Calculated properties

We ran PET-OMAD-S (machine-learned potential) on Ga substituting for Al (next to 12 Al) in Cu2Al5 [R-3m] (1 in 35) and found that its substitution energy is 0.0 eV.
We ran r²SCAN+D3(BJ) on $\mathrm{Be_{Al}}$ (next to 1 As and 3 P) in In$_2$Al$_3$P$_2$As$_3$ [Cm, no. 8] (sublattice concentration 1/15) and found that its substitution energy is 1.5 eV.
We ran MACE-MPA-0 (machine-learned potential) on $\mathrm{Br_{O}}$ in romarchite (tin(II) oxide) (sublattice concentration 1/16) (remark: doubtful: it includes the strain energy of another functional's geometry) and found that its substitution energy is 2.8 eV.
When $\mathrm{Cu_{Zn}}$ in intermetallic Sc$_4$AuZnGa$_2$ [R$\bar{3}$m, no. 166] (sublattice concentration 1/4) is calculated with r2SCAN meta-GGA, the substitution energy is 0.2 eV.
We ran r2SCAN meta-GGA on $\mathrm{Ag_{Au}}$ (next to 12 Au) in intermetallic RhAu$_7$ [Fm$\bar{3}$m, no. 225] (sublattice concentration 1/28) and found that its substitution energy is -0.3 eV.
When $\mathrm{Sn_{Al}}$ (site 1 of 5) in InAl$_5$P$_4$Sb$_2$ [P3m1, no. 156] (sublattice concentration 1/15) is calculated with AM05 (remark: doubtful: it includes the strain energy of another functional's geometry), the substitution energy is 1.3 eV.
When $\mathrm{Zn_{Cd}}$ in CdB$_2$GeO$_6$ [R$\bar{3}$, no. 148] (sublattice concentration 1/4) is calculated with r2SCAN meta-GGA, the substitution energy is 0.1 eV.
When Sb substituting for Ge in Zn2GeO4 [R-3] (1 in 6) is calculated with DFT-LDA (remark: doubtful: it includes the strain energy of another functional's geometry), the substitution energy is 2.5 eV.
When $\mathrm{I_{Te}}$ (4-fold site) in scandium telluride Sc$_3$Te$_4$ [Pbam, no. 55] (sublattice concentration 1/16) is calculated with DFT-LDA (remark: doubtful: it includes the strain energy of another functional's geometry), the substitution energy is -0.3 eV.
When $\mathrm{W_{Bi}}$ (9-fold site) in barium bismuth oxide Ba$_7$Bi$_3$O$_2$ [I4/mmm, no. 139] (sublattice concentration 1/6) is calculated with PET-MAD-S 1.6 (machine-learned potential), the substitution energy is 8.4 eV.
We ran DFT (PBEsol) on $\mathrm{C_{As}}$ (next to 2 B) in In$_2$GaBAs$_4$ [Pmm2, no. 25] (sublattice concentration 1/16) and found that its substitution energy is 1.5 eV.
When $\mathrm{Sn_{Si}}$ in ordered Ge$_{0.75}$Si$_{0.25}$C [Pm, no. 6] (sublattice concentration 1/4) is calculated with DFT (PBEsol), the substitution energy is 0.9 eV.